## HgZnSSe (R3m, rhombohedral), point defect V$_{\mathrm{S}}$ (q = 0), 28-atom supercell, referenced to the pure elements
GGA-PBEsol results
defect formation energy: 1.74 eV

## Hf$_{3}$TiSe$_{6}$Te$_{2}$ (P2/m, monoclinic), point defect V$_{\mathrm{Se}}$ (q = 0) (next to 2 Hf and 1 Ti), 24-atom supercell, referenced to the pure elements
rVV10 results
defect formation energy: 3.32 eV

## orthorhombic W2VReS8 (Imm2), neutral interstitial H, supercell size: 24 atoms, reference: pure elements
DFT-LDA results
remark: doubtful: it includes the strain energy of another functional's geometry
defect formation energy: 0.97 eV

## NbWV2S8 (Pmm2), neutral S vacancy (next to 2 Nb and 1 V), 24-atom cell, from the pure elements
HSE06+D3(BJ) results
remark: doubtful: it includes the strain energy of another functional's geometry
defect formation energy: 3.15 eV

## MgV$_{2}$Cl$_{6}$ (C2/m, monoclinic), point defect v$_{\mathrm{Cl}}$ (q = 0) (next to 2 Mg and 1 V), 27-atom supercell, referenced to the pure elements
r2SCAN meta-GGA results
remark: not the ground state; doubtful: it includes the strain energy of another functional's geometry
defect formation energy: 4.48 eV

## β-KP$_{2}$SbSe$_{6}$, point defect V$_{\mathrm{Se}}$ (q = 0) (site 3 of 6), 40-atom supercell, referenced to the pure elements
GGA-PBEsol results
defect formation energy: 0.83 eV

## Ti$_{4}$InSbN$_{2}$ (P$\bar{6}$m2, hexagonal), point defect N$_{\mathrm{i}}$ (q = 0), 32-atom supercell, referenced to the pure elements
PET-OMAD-S (machine-learned potential) results
defect formation energy: -0.04 eV

## Au$_{7}$GaSn$_{2}$Sb$_{2}$ (I4/mmm, tetragonal), point defect Ga$_{\mathrm{Sn}}$ (q = 0), 24-atom supercell, referenced to the pure elements
PET-OMat-S (machine-learned potential) results
defect formation energy: -0.08 eV

## Sr$_{2}$Cu$_{3}$ZnSn$_{4}$ (P$\bar{4}$m2, tetragonal), point defect V$_{\mathrm{Sn}}$ (q = 0) (site 1 of 3), 30-atom supercell, referenced to the pure elements
HSE06 hybrid DFT results
remark: doubtful: it includes the strain energy of another functional's geometry
defect formation energy: 1.16 eV

## HfNbTi$_{2}$O$_{8}$ (C222, orthorhombic), point defect V$_{\mathrm{O}}$ (q = 0) (next to 1 Hf, 1 Nb and 1 Ti), 36-atom supercell, referenced to the pure elements
r2SCAN meta-GGA results
defect formation energy: 5.94 eV

## In5Ga3Te2Se6 (P3m1), neutral Ga-on-In antisite (site 5 of 5), 48-atom cell, from the pure elements
mBEEF results
remark: doubtful: it includes the strain energy of another functional's geometry
defect formation energy: -0.07 eV

## Ge5Si3 (P-4m2), neutral Si-on-Ge antisite (site 1 of 3), 32-atom cell, Ge-rich
DFT-LDA results
remark: doubtful: it includes the strain energy of another functional's geometry
defect formation energy: -0.03 eV